Calculated properties

hexagonal lanthanum(III) oxide, Al_La–N_O center, charge 0, spin 1/2, on the O site with 6 La at a mean 2.73 Å, about Cs symmetry, nucleus: La with 6 O at 2.39 to 2.74 Å and 1 N at 2.43 Å, 2.43 Å from the atom with the most spin
functional: r2SCAN on HSE06 geometries
remark: this charge is never the stable one
net spin on the atom (in its Voronoi cell): 0.060 electrons

Ge(001)-2x1:H, reaction GaCH3(g) + H* → GaH(CH3)* (insertion in a surface bond) at a surface Sn atom next to Ge, 2.56 nm² surface cell
functional: transition-state theory on HSE06-D3(BJ)//r2SCAN+rVV10 with a ωB97M-V cluster correction
remark: not checked against measurements
log10 of the rate of crossing the barrier in s⁻¹ (from the gas at 1 Torr, per free site, 300 °C): -3.5
log10 of the rate of crossing the barrier in s⁻¹ (from the gas at 1 Torr, per free site, 400 °C): -2.6
log10 of the rate of crossing the barrier in s⁻¹ (from the gas at 1 Torr, per free site, 500 °C): -2.0
log10 of the rate constant of crossing the barrier in s⁻¹ (from the adsorbed state, 300 °C): 3.9
log10 of the rate constant of crossing the barrier in s⁻¹ (from the adsorbed state, 400 °C): 5.1
log10 of the rate constant of crossing the barrier in s⁻¹ (from the adsorbed state, 500 °C): 6.0

α-quartz SiO2 (space group P3221), Ga on Si's site next to interstitial K, charge +1, spin 1/2, about C1 symmetry, nucleus: O with 1 Si at 1.69 Å and 1 Ga at 1.93 Å, with the most spin
functional: HSE06
remark: HSE06, which gave the structure, may spread the hole too far
isotropic ¹⁷O hyperfine coupling a: -46.1 MHz
axial ¹⁷O hyperfine coupling b (A∥ = a + 2b): -111 MHz
quadrupole coupling eQVzz/h of ¹⁷O: -10.7 MHz
field-gradient asymmetry η: 0.62
net spin on the atom (in its Voronoi cell): 0.706 electrons
net s spin on the atom (in its PAW sphere): 0.011 electrons

the reaction Ta((CH3)3CN)(HN(CH3)2)(N(CH3)2)N* → Ta((CH3)3CN)(N(CH3)2)N* + HN(CH3)2* on N-terminated ε-TaN(10-11)
functional: optB88-vdW//rev-vdW-DF2
remark: the same calculation in rev-vdW-DF2 missed its lab check
activation barrier from the adsorbed reactant: 0.83 eV

an O vacancy with added 2 F near the interface of amorphous ZrO2 on amorphous SiO2, 0.3 Å into the amorphous ZrO2 from interface 1
functional: HSE06
remark: one site in one model; a lower structure may be missing; not checked against measurements
passivation reaction energy (negative if exothermic) exchanging atoms with F2 molecules (Fermi level at mid-gap of amorphous ZrO2): -7.71 eV
passivation reaction energy (negative if exothermic) from 2 HF, releasing H2 (Fermi level at mid-gap of amorphous ZrO2): -1.90 eV

Cl_Ti at the coincidence-site interface between C54 TiSi2(001) and TiN(111) terminated by N, 1 solute per 1.38 nm², 7:19 surface-cell coincidence, twist 4.2°, TiN strain -3.1% and -3.6%, axes set so that a < b < c
functional: RPBE
remark: the same calculation in r2SCAN missed its lab check; an idealized interface, with no sites tried inside the TiN; the fracture surfaces are metastable; a lower, rearranged form isn't counted; may depend strongly on the coverage; the conductor would break within itself first
Rice-Wang change in the work of separation per solute atom (negative if embrittling) (solute on the TiSi2 fracture surface): -4.55 eV

Pb2ZrTiO6 (lead zirconate titanate 50/50) (space group R3m), Co_Ti defect
functional: HSE06
distance from the Co atom to its nearest neighbour, O (charge +3): 1.93 Å
displacement of the Co atom from the lattice site (charge +3): 0.18 Å
distance from the Co atom to its nearest neighbour, O (charge -1): 1.81 Å
displacement of the Co atom from the lattice site (charge -1): 0.10 Å
distance from the Co atom to its nearest neighbour, O (charge -2): 2.06 Å
displacement of the Co atom from the lattice site (charge -2): 0.09 Å

a-Ga-Zn-O (cation ratio Ga:Zn = 1:2), O atom (bonded to 1 Ga and 2 Zn; 3.22 Å from the defect) at an O vacancy holding one H (charge +1; as H on metal; the missing O was bonded to 1 Ga and 3 Zn; nearest metals Zn at 1.8 Å, Zn at 1.9 Å, Zn at 2.8 Å, Ga at 3.0 Å and Zn at 3.2 Å)
functional: HSE06 on r2SCAN geometries
remark: such values missed their lab check; a learned potential made the glass; includes a lasting rearrangement of the glass
quadrupole coupling C_Q of ¹⁷O: -3.49 MHz

(2×1)-reconstructed Ge(100) surface with each dimer atom capped by one Cl, O atom (in O4Ru; bonded to Ru, and to Ge of the surface; one of 2 alike) of reacted RuO4 (inserted into a surface bond), 0.78 nm⁻² coverage
functional: r2SCAN on r2SCAN+rVV10 geometries
remark: other products may be lower; less sure, as electrons probably drifted into a level that the hole pulls down
Bader charge of O (with the core hole, counting its charge): -0.69 e
adsorbate's gain of Bader electrons with the core hole (which overstates the charge transfer): 0.53

B4 zinc(II) oxide, Al_Zn–Na_Zn center, lowest formation energy configuration for each q
functional: HSE06
remark: not checked against measurements
relaxation volume (charge 0): 1.2 Å³
slope of the formation energy with tensile biaxial strain in the (001) plane (charge 0): -32 meV/%
slope of the formation energy with tensile strain under uniaxial stress along [100] (charge 0, minimum over orientations): -20 meV/%
slope of the formation energy with tensile strain under uniaxial stress along [100] (charge 0, maximum over orientations): -3 meV/%

W/Mo(110) (single adatom, 3% biaxial compression)
functional: transition-state theory on RPBE with r2SCAN+rVV10's prefactor
remark: not checked against measurements
rate per path of hopping in the easiest direction (25 °C): 8.7 s⁻¹
rate per path of hopping in the easiest direction (100 °C): 1600 s⁻¹
rate per path of hopping in the easiest direction (250 °C): 620000 s⁻¹
rate per path of hopping in the easiest direction (400 °C): 1.7e+07 s⁻¹

Si(100)-(2×1), with one H on each dimer atom, C atom (in C9H17N2Zr; bonded to 3 H and N; one of 4 alike) of the adsorbed product of the step Si-H* + ZrCp(NMe2)3 → Si-Zr(C5H5)(NMe2)2* + HNMe2, coverage 0.85 per nm²
functional: r2SCAN on r2SCAN+rVV10 geometries
remark: the product may have lower forms
Bader charge of C (ground state): 0.37 e
Bader charge of C (with the core hole, counting its charge): -0.75 e
adsorbate's gain of Bader electrons with the core hole (which overstates the charge transfer): 0.15
range of the initial-state C 1s shifts over the like atoms (highest less lowest): 0.41 eV

fluorinated bixbyite In2O3(111) slab with 3.4 bridge-site F atoms per nm² of surface, reacted MoF6 (split into F5MoO (with O from the slab, on In) and F (on In)), 0.56 nm⁻² coverage
functional: r2SCAN on r2SCAN+rVV10 geometries
remark: other products may be lower
shift of the vacuum level by the adsorbate (relative to the adsorbate-free surface): 0.26 eV

(10-10) surface of LaCl3, reaction La* + 3 Cl* + 2 Hacnac(g) → La vacancy + LaCl(acnac)2(g) + 2 HCl(g) (acnac = 4-iminopent-2-en-2-olate) at a top La atom (originally bonded to 8 Cl), 1.96 nm² surface cell
functional: RPBE//r2SCAN+rVV10
remark: r2SCAN+rVV10 missed its lab check on which materials etch
overall reaction energy per atom removed: 2.44 eV

IrO2 (iridium dioxide) (space group P42/mnm), Hf_Ir defect, chemical-potential range limited by precipitation of the pure elements or by vacancies forming spontaneously, without other compounds as competing phases
functional: PBEsol on r2SCAN geometries
remark: not checked against measurements
solution energy (Ir-rich, Hf from bulk Hf): -6.85 eV
solution energy (O-rich, Hf from bulk Hf): -9.50 eV

MgZn3Se4 (space group P-43m), Mo on Mg's site, an ordered alloy, in the growth that favours it most, with chemical potentials relative to the elements of 0 eV for Mo and -1.83 eV for Mg
functional: r2SCAN with HSE06 band edges
remark: not checked against measurements
formation energy with Fermi level at valence band top (charge +2): -0.23 eV
formation energy with Fermi level at valence band top (charge +1): 0.96 eV
formation energy with Fermi level at valence band top (charge 0): 2.75 eV
formation energy with Fermi level at valence band top (charge -1): 5.32 eV
formation energy with Fermi level in mid gap: 2.28 eV

TiAl (titanium monoaluminide) (space group P4/mmm), diffusion of interstitial bromine, along the fastest direction [001], p(Br2) = 1 bar, assuming a dilute solution and no compound formation
functional: PBEsol + harmonic transition-state theory on rescaled r2SCAN geometries and vibrations
remark: not checked against measurements; run without spin, though r2SCAN would give the crystal moments
log10 of the permeability in atoms/(m s) (100 °C): -49.9
log10 of the permeability in atoms/(m s) (400 °C): -19.7
log10 of the permeability in atoms/(m s) (800 °C): -5.6

zinc-blende CdTe (space group F-43m), As on Te's site next to P on Te's site, charge +2, C1 symmetry, local vibrational mode: the 5th highest of 5 found about its light atoms, mostly of atoms other than the defect's P
functional: r2SCAN
remark: the defect has a further local mode, which wasn't calculated; may lie within the host's longitudinal optical band
share of the mode's kinetic energy (on an As 2.33 Å from the defect's P): 0.36
share of the mode's kinetic energy (on a nearby Te, the higher in share of 2 such): 0.21
share of the mode's kinetic energy (on a nearby Te, the lower in share of 2 such): 0.16
share of the mode's kinetic energy (on a nearby Cd, the higher in share of 2 such): 0.07
share of the mode's kinetic energy (on a nearby Cd, the lower in share of 2 such): 0.03

amorphous In-Zn oxide (In:Zn = 1:5), Zn atom (bonded to 4 O; 3.51 Å from the defect) at interstitial H (charge +1; as a hydroxyl; nearest metals Zn at 2.3 Å, Zn at 2.4 Å, Zn at 2.5 Å, Zn at 2.5 Å and Zn at 2.8 Å)
functional: LAK on r2SCAN geometries
remark: such values missed their lab check; a learned potential made the glass
quadrupole coupling C_Q of ⁶⁷Zn: 38.7 MHz

bare rutile GeO2(110), ordered monolayer of the phosphonic acid C4H11O3P (R-PO(OH)2 → RPO3H* + H*, R = butyl, H* on a surface anion), 2.8 molecules per nm², 1 per cell
functional: rev-vdW-DF2
remark: sensitive to the slab's thickness
number of gauche bonds in the tails: 0 per cell
mean number of bonds to the surface: 2 per molecule
mean bond length from the molecule's O to the surface's Ge: 1.98 Å

Hf0.5Zr0.5O2:Sn (Pca2₁, Sn on 6.25% of cation sites), (001) film, -2% biaxial strain, Hf15Zr15Sn2O64 SQS cell, homogeneous polarization switching via Pbcm with O crossing the cation planes
functional: r2SCAN+rVV10
mean travel of the anions relative to the cations: 0.684 Å
effective charge of an anion over its travel: -1.98 e

amorphous HfO2 on single-layer WSe2, O vacancy (charge 0; 4.2 Å into the amorphous HfO2 from the interface; nearest its centre are Hf at 1.9 Å, Hf at 1.9 Å and Hf at 2.0 Å) in a stack
functional: PBEsol on HSE06+D3(BJ) geometries
remark: atoms' shifts narrowly missed their lab check; one small model of the interface
initial-state Hf 4f binding-energy shift caused by the defect (mean over 2 atoms 1.9 Å from the defect's centre): -0.04 eV
initial-state Hf 4f binding-energy shift caused by the defect (one atom 2.0 Å from the defect's centre): -0.30 eV
initial-state O 1s binding-energy shift caused by the defect (one atom 2.4 Å from the defect's centre): 0.32 eV
initial-state O 1s binding-energy shift caused by the defect (mean over 2 atoms 2.5 Å from the defect's centre): 0.15 eV
initial-state O 1s binding-energy shift caused by the defect (one atom 2.6 Å from the defect's centre): 0.07 eV
initial-state O 1s binding-energy shift caused by the defect (one atom 2.8 Å from the defect's centre): 0.10 eV

the reaction SiH4* → SiH3* + H* on Ir(211) precovered with 14.6 F per nm², 1.09 nm² cell
functional: harmonic transition-state theory on optB88-vdW//rev-vdW-DF2
remark: the same calculation in rev-vdW-DF2 missed its lab check on clean surfaces' barriers; the layer has a lower arrangement that the search missed; counts from the reactant's rearranged layer; the top may be too high, as its layer is in a higher form than the reactant's; the barrier may be too low, as DFT didn't follow the whole path; any barrier to entering the layer is left out
log10 of the reaction probability per collision from the gas (300 °C, if the layer doesn't block it): -4.6

reaction MoO2I2(g) + SiHCl3(g) → MoO2(SiCl3)I(g) + HI(g)
functional: ωB97X-D3(BJ)
H-I distance (new bond in the second product): 1.61 Å
H-I Mayer bond order (new bond in the second product): 0.99

α-aluminium oxide, Pt_i defect, total spin moment of 1 μB in the -1 charge state and 0 μB in the -2 charge state, with a metastable structure in the -1 charge state
functional: r2SCAN + one-dimensional multiphonon theory with HSE06 coupling
remark: one charge is never the lowest (negative U); one vibration describes it poorly; other routes probably dominate; such values missed their lab check badly, and real capture can be far faster
direct multiphonon capture cross-section at 300 K (hole capture at charge -2): 3.4e-21 cm²

aqueous oxidation of the Si-Si bond of SiF3-SiH2BH3⁻ (a cluster model of boron-doped silicon) by HO2⁻, 3 more waters included explicitly, 1 mol dm⁻³ etchant, oxidation proceeds stepwise
functional: LC-ωPBE-D3(BJ)/SMD//B3LYP-D4
remark: this method missed its lab check; continuum solvation is poor at so high a charge
Gibbs energy of the reactant complex relative to the separated reactants (25 °C): 25.2 kJ/mol
Gibbs energy of the intermediate relative to the separated reactants (adduct, 25 °C): -10.3 kJ/mol
Gibbs energy of the second transition state relative to the separated reactants (Si-O forms, Si-Si breaks, O-O breaks and H transfer, 25 °C): 46.8 kJ/mol
Gibbs energy of the product complex relative to the separated reactants (25 °C): -565.9 kJ/mol

clean rutile TiO2(110) slab, ordered monolayer of the thiol C6H5F9S (R-SH → RS* + H*, R = 1H,1H,2H,2H-perfluorohexyl, H* on a surface anion), Γ = 2.61 molecules nm⁻², 1/cell
functional: rev-vdW-DF2
remark: this kind of calculation missed its lab check; sensitive to the slab's thickness; such changes were mostly too negative
change in work function on coating (the step in the vacuum level, with no band bending): 0.15 eV

amorphous multicomponent oxide with In, Ga and Zn cations in a mole ratio of 2:2:1, O atom (of a hydroxyl; neighbours Ga at 1.88 Å (which has 4 O), Ga at 1.96 Å (4 O); H at 0.991 Å; 0.99 Å from the defect) at interstitial H (charge +1; as a hydroxyl; nearest metals Ga at 2.4 Å, Ga at 2.4 Å, In at 2.9 Å, In at 3.1 Å and Ga at 3.1 Å), broadening width 1 eV, energies corrected to reproduce the experimental peak in ZnO
functional: r2SCAN with half a core hole
remark: not checked against measurements; a learned potential made the glass
peak cross-section of the O K-edge absorption (1st of 2 peaks): 0.59 Mb
peak cross-section of the O K-edge absorption (2nd of 2 peaks): 1.63 Mb

isolated Al adatom on a 1T-HfS2 monolayer
functional: transition-state theory on HSE06//r2SCAN+rVV10 with r2SCAN+rVV10's prefactor
remark: the same calculation in r2SCAN+rVV10 missed its lab check on barriers; the program warned about an electronic state; may depend on the cell and k-mesh; only a scale, as the barrier is under 3 kT
rate per path of hopping in the easiest direction (400 °C): 2.6e+11 s⁻¹

amorphous In-Ga oxide (In:Ga = 3:1), O atom (bonded to 3 In and 1 Ga; 3.95 Å from the defect) at interstitial H (charge +1; as a hydroxyl; nearest metals Ga at 2.2 Å, In at 2.6 Å, In at 2.6 Å, In at 2.7 Å and In at 2.7 Å)
functional: r2SCAN
remark: not checked against measurements; a learned potential made the glass; without the cell's charged background, about 0.2 eV higher per unit of positive charge; with the core hole its sign may differ
initial-state O 1s binding-energy shift (relative to its element's mean in the defect-free film): 0.19 eV
initial-state O 1s binding-energy shift (relative to the same atom without the defect): 0.16 eV

amorphous multicomponent oxide with In, Ga and Zn cations in a mole ratio of 5:1:3, O atom (neighbours Zn at 1.97 Å (which has 4 O), Zn at 2.10 Å (5 O), In at 2.10 Å (6 O), In at 2.15 Å (5 O)), defect-free, melt-quenched sample 6, broadened by 1 eV, energy scale aligned to the experimental peak of ZnO
functional: r2SCAN with a full core hole
remark: such values missed their lab check; a learned potential made the glass
onset of the O K-edge absorption (where the cross-section reaches 0.25 Mb): 531.68 eV
centroid of the O K-edge absorption (over 528 to 548 eV): 538.64 eV
peak energy of the O K-edge absorption (1st of 3 peaks): 534.2 eV
peak energy of the O K-edge absorption (2nd of 3 peaks): 537.4 eV
peak energy of the O K-edge absorption (3rd of 3 peaks): 541.5 eV

self-supported h-BN sheet one atomic layer thick, one impact of a neutral 5 eV H atom, at normal incidence, trajectory 0.71 Å from an outermost B and 0.73 Å from an outermost N, 0 K substrate, depths referenced to the uppermost host atom, positive downward, negative above it
functional: r2SCAN molecular dynamics
remark: one trajectory, not a mean
distance from the projectile to its nearest atom (at 0.3 fs): 2.85 Å
distance from the projectile to its nearest atom (at 2.3 fs): 2.25 Å
distance from the projectile to its nearest atom (at 4.4 fs): 1.66 Å
distance from the projectile to its nearest atom (at 6.7 fs): 1.11 Å
distance from the projectile to its nearest atom (at 8.5 fs): 0.95 Å
distance from the projectile to its nearest atom (at 11.5 fs): 1.23 Å